crystal & space group & system & theory & remark & ionization energy [eV] & observed \\
\hline
InSb & - & (100) slab, outermost layer a half layer of In, subsurface Sb, from the bulk band edges & HSE06 & - & 4.59 & InSb (F-43m): ionisation energy = 4.77 eV (photothreshold) \\
YCo3O6 & C2/m & (010) slab, outermost layer CoO2, subsurface YCoO2, from the bulk band edges & HSE06 & - & 7.30 & - \\
Ag3VSe2S2 & Cmm2 & (201) slab, outermost layer 3 Ag, subsurface Se, from the bulk band edges & r2SCAN+rVV10 & - & 5.98 & - \\
C12H8Cl2FeN4 & P21/c & (001) surface, ending in half a plane of H over half a plane of H, C, CH, C, Cl, N, H, N, C, C, FeC2, C, C, N, H, N, Cl, C, CH, C, 2 H, 2 H and C, from the bulk band edges & r2SCAN+rVV10 & - & 4.09 & - \\
KMo2O2Cl7 & C2/c & (010) slab, outermost layer Cl (out of KCl3), subsurface O2Cl2, 2 Mo, 2 Cl, KCl2 (out of KCl3) and KCl3, from the bulk band edges & r2SCAN+U+rVV10 & - & 7.57 & - \\
ScNbIr2Sb2 & Pmn2_1 & (010) slab, outermost layer ScSb, subsurface Ir, from the bulk band edges & r2SCAN & - & 3.91 & - \\
Cu2InGaTe4 & I-42m & (101) slab, outermost layer Te, subsurface Cu, from the bulk band edges & HSE06 & - & 5.56 & - \\
MgNiO3 & Pnma & (100) surface, ending in 2 O over Mg, from the bulk band edges & HSE06 & - & 7.69 & - \\
MnTe2S6 & C2/m & (10-1) surface, ending in half a plane of S over half a plane of Te, half a plane of S, half a plane of Mn, half a plane of S, half a plane of Te, half a plane of S and S, from the bulk band edges & HSE06 & - & 5.41 & - \\
Cu2InGaS4 & I-4 & (102) slab, outermost layer S, subsurface Cu2InGaS2, from the bulk band edges & r2SCAN & - & 5.30 & - \\
SrCaSi & Pnma & (101) slab, outermost layer SrSi, subsurface Sr, from the bulk band edges & HSE06 & - & 3.04 & - \\
Ba3CaBi2O9 & P-3m1 & (0001) surface, ending in half a plane of Ca over Ba, from the bulk band edges & r2SCAN & - & 3.65 & - \\
Sr4FeSbO8 & Cmmm & (010) slab, outermost layer 2 O, subsurface 2 Sr, from the bulk band edges & r2SCAN+U & - & 3.74 & - \\
BiIrSe & P2_13 & (110) slab, outermost layer a half layer of Se, subsurface Ir, from the bulk band edges & r2SCAN & - & 5.03 & - \\
MgGe(PO4)2 & C2/m & (11-2) surface, ending in 2 O over PO2, from the bulk band edges & HSE06 & - & 9.11 & - \\
KAs4O6(N3) & P6/mmm & (0001) surface, ending in half a plane of K over 3 O, from the bulk band edges & HSE06 & - & 5.49 & - \\
stannite Cu2ZnSiTe4 & - & (110) slab, outermost layer a half layer of Cu2Te2, subsurface ZnSiTe2, from the bulk band edges & HSE06 & - & 5.31 & - \\
MgSe2 & Pnnm & (001) slab, outermost layer a half layer of MgSe2, subsurface MgSe2, from the bulk band edges & r2SCAN & - & 5.50 & - \\
TbBi2O4Br & P4/mmm & (114) surface, ending in BiO2 over TbBr, from the bulk band edges & HSE06 & 4f levels left out & 6.06 & - \\
YSe2 & P2_1/c & (100) slab, outermost layer Se, subsurface Y, from the bulk band edges & HSE06 & - & 5.48 & - \\
MgIn2N2 & R-3m & (10-11) surface, ending in In over N, from the bulk band edges & HSE06 & - & 4.45 & - \\
Gd3GaO6 & Cmc2_1 & (110) slab, outermost layer O, subsurface Gd, O and Ga, from the bulk band edges & HSE06 & - & 6.12 & - \\
BaUTiO6 & P2_1/c & (100) slab, outermost layer Ba, subsurface O, from the bulk band edges & HSE06 & - & 6.35 & - \\
NaLaNiWO6 & P21/m & (100) surface, ending in 2 O over O and LaNiW, from the bulk band edges & r2SCAN+U & - & 6.70 & - \\
CaAg2F6 & P-1 & (1-10) surface, ending in F over F, F and CaAg2, from the bulk band edges & HSE06 & - & 8.98 & - \\
SrLa2IrO6 & P2_1/c & (10-1) slab, outermost layer O, subsurface O and O, from the bulk band edges & r2SCAN & - & 3.51 & - \\
CuIn3P2S2 & P-4m2 & (114) slab, outermost layer CuIn3P2S2, subsurface CuIn3P2S2, from the bulk band edges & r2SCAN & - & 4.89 & - \\
MnCr2Se4 & C2/m & (20-1) slab, outermost layer Se, subsurface Cr, from the bulk band edges & r2SCAN & - & 5.41 & - \\
SrS3 & P-42_1m & (101) slab, outermost layer S, subsurface Sr, from the bulk band edges & r2SCAN & - & 4.95 & - \\
pyrite-type RuSe2 & - & (100) slab, outermost layer Se, subsurface Ru, from the bulk band edges & HSE06 & - & 5.84 & - \\
Y(SeO3)F & P2_1/m & (001) slab, outermost layer O, subsurface Se, from the bulk band edges & HSE06 & - & 7.56 & - \\
ZnInAlO4 & Cmcm & (010) slab, outermost layer 2 O, subsurface Zn, from the bulk band edges & r2SCAN & - & 7.84 & - \\